Computed values

Formula  Space group  Case  Method  Result
SrPdSi3  I4mm  -  HSE  density of states N(E) averaged over approximately EF ± 0.2 eV 0.281 states/eV per atom
CaAgMgSi2  I-4m2  on the lattice of CaAgZnSi2  GGA-PBEsol  lowest ω_opt(Γ) (< 0 if imaginary) 122.5 cm⁻¹